[r²SCAN] Pt2P3N in P21, [010] axis strained uniaxially by -4.5%: mean atomic volume = 13.8 Å³ per atom